Calculated properties

- CrSi2 (Fddd): revM06 computed smallest direct gap 2.543 eV [experimental value: CrSi2 (P6222): smallest direct gap 0.67 eV (optical absorption)]
- MnFe₂Zn₄ (R-3m): DFT (r2SCAN) (remark: doubtful: two programs disagree under PBEsol) lattice constant c 18.67 Å